[r²SCAN+rVV10] Ag3NbSe2S2 in Cmm2, (110) surface, ending in half a plane of Ag over Se: empty surface states below conduction bottom = 0.30 eV, tensile surface stress averaged over directions = 0.1 N/m
[r²SCAN+rVV10] PbIn₂F₄ in I4/mmm, tetragonal: layer electron affinity = 2.58 eV, layer thickness between outermost nuclei = 5.85 Å, layer strain when freed = -0.5 %, layer spacing in the crystal = 7.85 Å, shortest contact between layers = 3.54 Å
[r²SCAN with HSE06 band edges] Ba₂MgB₆O₁₂ in R3̄, rhombohedral, barium vacancy defect: transition level above valence band (-1/-2) = 2.48 eV, transition level below conduction band (-1/-2) = 4.71 eV
[r²SCAN with HSE06 band edges] BeSnAsP in I212121, Cr on Sn's site (remark: further charges may be stable): emission width at 300 K (electron capture at charge 0) = 0.27 eV
[r²SCAN with HSE06 band edges] CuZnGaSe₃ in Cm, monoclinic, selenium vacancy defect, lattice site 2a (0.5 0 0.76), growth environment most favourable for its incorporation (remark: further charges may be stable): formation energy with Fermi level in mid gap = 2.12 eV
[r²SCAN+rVV10] BaPdTe (101̄2) in P6₃/mmc, hexagonal, top layer PdTe, then 2 Ba, from the bulk band edges: ionization potential = 2.92 eV
[r2SCAN meta-GGA] Ti3P-type Ta₃Si (100), top layer Ta, then Si and Ta: surface energy = 2.91 J/m²
[r²SCAN+rVV10 with HSE06 band edges] alpha-GeTe in R3m, Rh on Ge's site (remark: further charges may be stable): unpaired electrons (charge 0) = 1, unpaired electrons (charge -3) = 0.00
[HSE06 hybrid DFT] Ag₂AlAsSe₄ (110) in I4̄, tetragonal, top layer Se, then AgAs, from the bulk band edges: electron affinity = 4.09 eV
[r2SCAN meta-GGA] TbCu₄Ag (111) in F4̄3m, cubic, top layer 3 Cu, then Tb: work function = 4.69 eV
[r²SCAN with HSE06 band edges] ScGeSbO₆ in P4₂nm, tetragonal, oxygen vacancy defect, Wyckoff 4c, x = 0.21, y = 0.21, z = 0.83, in the chemical potential limit that most favors the defect (remark: further charges may be stable): formation energy with Fermi level in mid gap = 1.58 eV
[HSE06 hybrid DFT] baddeleyite (zirconium dioxide), oxygen vacancy defect: transition level above valence band (+2/+1) = 3.66 eV, transition level below conduction band (+2/+1) = 1.55 eV, transition level above valence band (+1/0) = 4.03 eV, transition level below conduction band (+1/0) = 1.18 eV, transition level above valence band (0/-1) = 4.97 eV, transition level below conduction band (0/-1) = 0.24 eV